First-principles data

Task: estimate the a mean-field microkinetic model on optB88-vdW//rev-vdW-DF2 (worse than guessing on published processes) result for thermal ALD of Ru on Ru(0001) using Ru(CH2CHCHCH2)(CO)3 and (CH3)2NNH2 (doses: 10 Pa for 2 s then 100 Pa for 10 s, with 5 s purges) (remark: this model missed its lab check; the precursor already loosens a ligand as it lands; the model has no sink for the precursor's carbon, so any that stays limits growth; no growth of Ru, with solid C favoured; that may be false, as this functional puts deposition too far uphill).
Answer: net growth per cycle (GPC) of Ru at 100 °C 0.00 atoms/nm² and net growth per cycle (GPC) of Ru at 200 °C 0.00 atoms/nm²